DFT results

[PBE] NiFe in #12, (1 0 0) surface, 16.4-Å-thick slab: density of states within about 0.2 eV of the Fermi energy = 0.986 states/eV per atom, spin polarisation in the vicinity of the Fermi level = -67.93 %, maximum site-projected spin moment = 2.825 Bohr magnetons
[PBEsol] WMo2N3 in P-6m2, (11-20) surface, 7.1 Å film: density of states within about 0.2 eV of the Fermi energy = 0.610 states/eV per atom
[r2SCAN] rock-salt hafnium mononitride in #225, (0 0 1) surface, 6.7-Å-thick slab: density of states within about 0.2 eV of the Fermi energy = 0.307 states/eV per atom
[revPBE] CoNiSi2 in #4: density of states within about 0.2 eV of the Fermi energy = 0.406 states/eV per atom
[PBE] cobalt monosilicide, (110)-cut slab, around 10 angstroms thick, outermost cobalt swapped out for nickel: density of states within about 0.2 eV of the Fermi energy = 0.668 states/eV per atom, spin polarisation in the vicinity of the Fermi level = -29.81 %, maximum site-projected spin moment = 0.581 Bohr magnetons
[PBE] Co2GeSi in #12, (1 0 0) surface, 11.6-Å-thick slab: density of states within about 0.2 eV of the Fermi energy = 0.678 states/eV per atom
[PBEsol] Mn3Sn in P63/mmc (remark: doubtful): density of states within about 0.2 eV of the Fermi energy = 0.959 states/eV per atom, spin polarisation in the vicinity of the Fermi level = 17.25 %
[LDA] Ru2Pt in #71: density of states within about 0.2 eV of the Fermi energy = 0.847 states/eV per atom, mean carrier speed at the Fermi energy = 4.673 10⁵ m/s
[PW91] orthorhombic nickel monogermanide, (1 0 0) surface, 8.0-Å-thick slab: density of states within about 0.2 eV of the Fermi energy = 0.571 states/eV per atom
[PBEsol] L12 Fe3Pd, (1 1 1) surface, 4.3-Å-thick slab: density of states within about 0.2 eV of the Fermi energy = 1.425 states/eV per atom, spin polarisation in the vicinity of the Fermi level = -68.26 %, maximum site-projected spin moment = 2.854 Bohr magnetons
[r2SCAN] NbWTe4 in #8, 2D form, thickness of 2 layers: density of states within about 0.2 eV of the Fermi energy = 0.487 states/eV per atom
[LDA] HfTiC in R3m, (11-20) surface, 4.7 Å film: density of states within about 0.2 eV of the Fermi energy = 1.098 states/eV per atom
[PBE] ZrAlN2 in #164, (10-10) surface, 7.8-Å-thick slab: density of states within about 0.2 eV of the Fermi energy = 0.282 states/eV per atom
[PBEsol] InPbTe2, (110)-cut slab, t_film ≈ 13 Å, surface ∥ parent {100}_cubic, outermost Pb → Ge (remark: doubtful): density of states within about 0.2 eV of the Fermi energy = 0.385 states/eV per atom
[PBE] AuGa in #62, (0 0 1) surface, 6.5-Å-thick slab (remark: doubtful): density of states within about 0.2 eV of the Fermi energy = 0.285 states/eV per atom
[PBE] zirconium digermanide in #63, (0 0 1) surface, 7.5-Å-thick slab (remark: doubtful): density of states within about 0.2 eV of the Fermi energy = 0.392 states/eV per atom
[r2SCAN] PtAg3Cu4 in #160, (11-20) surface, 4.1-Å-thick slab (remark: doubtful): density of states within about 0.2 eV of the Fermi energy = 0.398 states/eV per atom
[PBE] Pd2AgSn2 in #156: density of states within about 0.2 eV of the Fermi energy = 0.320 states/eV per atom
[revPBE] dinickel silicide in #62, (1 0 0) surface, 9.8-Å-thick slab: density of states within about 0.2 eV of the Fermi energy = 0.488 states/eV per atom
[LDA (VWN)] Li2Au3Sn in #12, (0 1 0) surface, 8.4-Å-thick slab: density of states within about 0.2 eV of the Fermi energy = 0.257 states/eV per atom
[LDA] W2Mo3 in Fmmm: density of states within about 0.2 eV of the Fermi energy = 0.551 states/eV per atom
[r²SCAN+rVV10] HfPtS2Te2 in Pm: density of states within about 0.2 eV of the Fermi energy = 0.125 states/eV per atom
[revPBE] LaIrGe3 in I4mm: density of states within about 0.2 eV of the Fermi energy = 0.307 states/eV per atom
[PBE] rhombohedral Bi in R-3m, (0001) surface, 15.3 Å film (remark: doubtful): density of states within about 0.2 eV of the Fermi energy = 0.134 states/eV per atom
[r2SCAN] ZrTiW2N2 in Amm2, (010) surface, 3.5 Å film: density of states within about 0.2 eV of the Fermi energy = 0.967 states/eV per atom
[r2SCAN] W3Mo in #65: density of states within about 0.2 eV of the Fermi energy = 0.439 states/eV per atom, mean carrier speed at the Fermi energy = 7.882 10⁵ m/s
[PBEsol] VMoN2 in #187, (11-20) surface, 8.5-Å-thick slab: density of states within about 0.2 eV of the Fermi energy = 0.577 states/eV per atom
[PBE] Au3In2Ga4 in #164, (0001) surface, 10.8-Å-thick slab: density of states within about 0.2 eV of the Fermi energy = 0.361 states/eV per atom
[RPBE] VNbO4 in #119, (1 0 0) surface, 7.7-Å-thick slab: density of states within about 0.2 eV of the Fermi energy = 0.481 states/eV per atom, spin polarisation in the vicinity of the Fermi level = 91.22 %, maximum site-projected spin moment = 1.781 Bohr magnetons
[PBEsol+D3(BJ)] α-elemental tin in #227 (remark: doubtful): density of states within about 0.2 eV of the Fermi energy = 0.083 states/eV per atom
[PBE] Ta3Ge5Si in #5, (0 0 1) surface, 6.8-Å-thick slab: density of states within about 0.2 eV of the Fermi energy = 0.677 states/eV per atom
[PBEsol] W2GeSi in P-6m2, (11-20) surface, 4.7 Å film (remark: doubtful): density of states within about 0.2 eV of the Fermi energy = 0.305 states/eV per atom